Computed values

compound  symmetry  case  theory  remark  result
t-hafnium(IV) oxide  -  Bi-on-Hf substitution  DD-RSH-CAM  spin-orbit coupling matters here, and is left out; this method missed its lab check  (-1/+1) level relative to the valence band maximum 2.80 eV; (-1/+1) level's depth below the conduction band minimum 4.52 eV
beta-trisilicon tetranitride  -  O-on-N substitution, at the N site with 3 Si neighbors (average distance 1.73 Å), spin moment 0 μB in the +1 charge state and 1 μB in the 0 charge state  HISS  one charge is never the lowest (negative U); this method missed its lab check  (0/+1) level relative to the valence band maximum 4.70 eV; donor ionization energy (0/+1) 1.93 eV
monoclinic ZrO2  P21/c  interstitial Mn  HSE06 hybrid DFT  a lower state may be missing; less sure for a partly filled d or f shell; a charge may not be stable; the host's gap may be too narrow; this method missed its lab check  (+3/+4) level relative to the valence band maximum 0.35 eV; (+3/+4) level's depth below the conduction band minimum 4.92 eV; (0/+1) level relative to the valence band maximum 4.66 eV; donor ionization energy (0/+1) 0.60 eV; acceptor ionization energy (-1/0) 4.86 eV; (-1/0) level's depth below the conduction band minimum 0.41 eV
Ti_Mo+V_S defect complex in free-standing 2H-MoS2 single layer  -  -  dielectric-dependent range-separated hybrid r²SCAN  such values missed their lab check  (0/+1) level relative to the valence band maximum 0.27 eV; donor ionization energy (0/+1) 2.48 eV; defect level ε(+1/0) with respect to the vacuum level -6.39 eV; acceptor ionization energy (-1/0) 1.26 eV; (-1/0) level's depth below the conduction band minimum 1.49 eV; defect level ε(0/-1) with respect to the vacuum level -5.40 eV
3C-SiC  F-43m  Nb on Si's site  r²SCAN with HSE06 band edges + a polaron self-interaction correction  less sure for a partly filled d or f shell  (0/+1) level relative to the valence band maximum 2.05 eV; donor ionization energy (0/+1) 0.17 eV
zinc-blende SiGe  -  W in an interstitial position, alloy with ordered site occupancy, spin-only moment 1 μ_B at charge state +1, 0 μ_B at charge state 0  HSE06 hybrid DFT  -  (0/+1) level relative to the valence band maximum 0.30 eV; donor ionization energy (0/+1) 0.79 eV
elemental silicon (Si)  -  In-vacancy complex, M_tot = 2 μ_B at q = -1, M_tot = 1 μ_B at q = -2  r2SCAN meta-GGA  it has rearranged away from the named sites; the spin is unsure; one charge would lose its carrier to a band; this method missed its lab check  (-2/-1) level relative to the valence band maximum 0.89 eV; (-2/-1) level's depth below the conduction band minimum -0.12 eV
interstitial tungsten embedded within a suspended 2H-phase WS2 monolayer subjected to 4% equibiaxial tension  -  -  rev-vdW-DF2  such values missed their lab check  (0/+1) level relative to the valence band maximum -0.14 eV; donor ionization energy (0/+1) 1.14 eV; defect level ε(+1/0) with respect to the vacuum level -5.88 eV
indium gallium zinc oxide (InGaZnO4)  P2/m  Ga vacancy, ordered cation arrangement, net magnetization 1 μB (q = -2), 0 μB (q = -3)  HSE06 hybrid DFT  one charge is never the lowest (negative U); the same atoms are lower as another defect  (-3/-2) level relative to the valence band maximum 1.63 eV; (-3/-2) level's depth below the conduction band minimum 1.39 eV